{"formula": "LaLi2KBr6", "sg": "R3", "xc": "r²SCAN", "remark": "doubtful", "direction-averaged hole mass m_h (harmonic mean) [mₑ]": 2.394}
{"formula": "Ti2Ba3O7", "sg": "Imm2", "case": "(010) plane strained biaxially by -3%, remaining dimensions unchanged", "xc": "rSCAN", "remark": "doubtful", "direction-averaged hole mass m_h (harmonic mean) [mₑ]": 0.758}
{"formula": "CuS2O7", "sg": "P-1", "case": "pressure: 9 GPa", "xc": "LDA+U", "remark": "doubtful", "direction-averaged hole mass m_h (harmonic mean) [mₑ]": 2.192}
{"formula": "C18H16N4O2", "sg": "P-1", "case": "pressure: 2 GPa", "xc": "r2SCAN+D3(BJ)", "remark": "doubtful", "direction-averaged hole mass m_h (harmonic mean) [mₑ]": 3.442}
{"formula": "C6H12N2S4Sn", "sg": "C2/c", "xc": "LDA", "remark": "doubtful: it relaxed to a cell whose proportions differ from the given one's by over 8%", "direction-averaged hole mass m_h (harmonic mean) [mₑ]": 2.108}
{"formula": "NaLiZnS2", "sg": "P3m1", "case": "+1.5% biaxial strain in the (0001) plane, other dimensions held", "xc": "GGA-PBEsol", "direction-averaged hole mass m_h (harmonic mean) [mₑ]": 0.683, "total energy per atom referenced to zero strain [meV/atom]": 3.076, "average in-plane stress (tensile positive) [GPa]": 1.771}
{"formula": "NbNa2CsO4", "sg": "I-42m", "xc": "HSE", "remark": "doubtful", "direction-averaged hole mass m_h (harmonic mean) [mₑ]": 2.351}
{"formula": "POBr3", "sg": "Aem2", "xc": "r2SCAN+D3(BJ)", "remark": "doubtful", "direction-averaged hole mass m_h (harmonic mean) [mₑ]": 2.140}
{"formula": "C3H5N3O8", "sg": "Cmc2_1", "case": "(001) plane strained biaxially by -1.5%, remaining dimensions unchanged", "xc": "HSE06+D3(BJ)", "remark": "doubtful", "direction-averaged hole mass m_h (harmonic mean) [mₑ]": 4.057}
{"formula": "PoBiBr", "sg": "P3m1", "xc": "r2SCAN+rVV10", "direction-averaged hole mass m_h (harmonic mean) [mₑ]": 0.839, "median of the optical transition energies [eV]": 3.290}
{"formula": "In4Ga2Se5S", "sg": "P3m1", "case": "at 4 GPa", "xc": "r2SCAN+D3(BJ)", "direction-averaged hole mass m_h (harmonic mean) [mₑ]": 0.237}
{"formula": "selenium", "sg": "C222_1", "case": "-2% uniaxial strain parallel to [010]", "xc": "TASK", "direction-averaged hole mass m_h (harmonic mean) [mₑ]": 0.886, "experiment": "unstrained Se (trigonal, P3121): hole mass 1.4 m_e (density-of-states)"}
{"formula": "C11H20N2O3", "sg": "P1", "case": "pressure: 2 GPa", "xc": "rVV10", "remark": "doubtful: the cell isn't fully relaxed", "direction-averaged hole mass m_h (harmonic mean) [mₑ]": 4.215}
{"formula": "KHI2", "sg": "R-3m", "xc": "GGA-PBEsol", "direction-averaged hole mass m_h (harmonic mean) [mₑ]": 1.048, "elastic constant C11 [GPa]": 8.02, "elastic constant C12 [GPa]": 6.64, "elastic constant C13 [GPa]": 7.78, "elastic constant C33 [GPa]": 17.77}
{"formula": "C6H14N2", "sg": "P2_1/c", "case": "biaxially strained by +0.75% in the (001) plane", "xc": "r2SCAN+D3(BJ)", "direction-averaged hole mass m_h (harmonic mean) [mₑ]": 2.212}
{"formula": "AsNS2Cl6", "sg": "Immm", "xc": "HSE06+D3", "remark": "doubtful", "direction-averaged hole mass m_h (harmonic mean) [mₑ]": 1.621}
{"formula": "C10H14O4Pt", "sg": "P-1", "case": "pressure: 4 GPa", "xc": "r2SCAN+D3(BJ)", "remark": "doubtful: two programs disagree under rVV10", "direction-averaged hole mass m_h (harmonic mean) [mₑ]": 1.423}
{"formula": "Mg3P2O8", "sg": "Cmce", "case": "biaxially strained by -2% in the (001) plane", "xc": "GGA-PBEsol", "remark": "doubtful", "direction-averaged hole mass m_h (harmonic mean) [mₑ]": 2.335}
{"formula": "CdSr2O3", "sg": "I4/mmm", "xc": "TASK", "remark": "doubtful", "direction-averaged hole mass m_h (harmonic mean) [mₑ]": 1.347}
{"formula": "C6H4Br2O2Se", "sg": "Pc", "case": "at 0.5 GPa", "xc": "rVV10", "remark": "doubtful: two programs disagree under rVV10", "direction-averaged hole mass m_h (harmonic mean) [mₑ]": 4.558}
{"formula": "KLiMg3O4", "sg": "Cm", "xc": "PBEsol+D3", "direction-averaged hole mass m_h (harmonic mean) [mₑ]": 3.140}
{"formula": "ordered HgSe0.75S0.25", "sg": "Cc", "xc": "r2SCAN+D3(BJ)", "remark": "doubtful", "direction-averaged hole mass m_h (harmonic mean) [mₑ]": 0.776}
{"formula": "HgZn3S2Se2", "sg": "Pmm2", "xc": "r²SCAN", "direction-averaged hole mass m_h (harmonic mean) [mₑ]": 0.300, "shear modulus (VRH average) [GPa]": 25.65, "VRH-averaged elastic modulus E [GPa]": 68.23, "Poisson's ratio (Hill)": 0.330, "longitudinal acoustic velocity (polycrystalline average) [km s⁻¹]": 4.217}
{"formula": "CaLu2O4", "sg": "Fd-3m", "xc": "r2SCAN-L", "remark": "doubtful", "direction-averaged hole mass m_h (harmonic mean) [mₑ]": 1.818}
{"formula": "ZnPtTaLi", "sg": "F-43m", "xc": "GGA-PBEsol", "direction-averaged hole mass m_h (harmonic mean) [mₑ]": 0.309, "shear modulus (VRH average) [GPa]": 79.19, "VRH-averaged elastic modulus E [GPa]": 206.3, "elastic constant C11 [GPa]": 223.2, "elastic constant C12 [GPa]": 149.9}
{"formula": "tin monoxide", "sg": "Pmn2_1", "case": "biaxially strained by -1% in the (100) plane", "xc": "TASK", "direction-averaged hole mass m_h (harmonic mean) [mₑ]": 0.740}
{"formula": "AlGaInTe3", "sg": "Cm", "case": "(001) plane strained biaxially by +2.4%, remaining dimensions unchanged", "xc": "rev-vdW-DF2", "direction-averaged hole mass m_h (harmonic mean) [mₑ]": 0.563, "total energy per atom referenced to zero strain [meV/atom]": 6.518, "average in-plane stress (tensile positive) [GPa]": 1.274}
{"formula": "Li2Ti7Nb6O30", "sg": "P3", "case": "-1.5% uniaxial strain along [1-100]", "xc": "GGA-PBEsol", "remark": "doubtful", "direction-averaged hole mass m_h (harmonic mean) [mₑ]": 3.584}
{"formula": "Al3B3N5P", "sg": "Cm", "xc": "rev-vdW-DF2", "remark": "doubtful", "direction-averaged hole mass m_h (harmonic mean) [mₑ]": 0.555}
{"formula": "Hf2CaBaO6", "sg": "Fm-3m", "case": "constrained to the BaSrHf2O6 lattice", "xc": "GGA-PBEsol", "remark": "doubtful", "direction-averaged hole mass m_h (harmonic mean) [mₑ]": 1.235}
{"formula": "epsilon-bismuth oxide", "sg": "Pccn", "case": "biaxially strained by -3.6% in the (001) plane", "xc": "GGA-PBEsol", "direction-averaged hole mass m_h (harmonic mean) [mₑ]": 0.687, "total energy per atom referenced to zero strain [meV/atom]": 15.65, "average in-plane stress (tensile positive) [GPa]": -3.878}
{"formula": "C12H24N2S2", "sg": "P-1", "case": "pressure: 3 GPa", "xc": "LDA", "direction-averaged hole mass m_h (harmonic mean) [mₑ]": 5.321}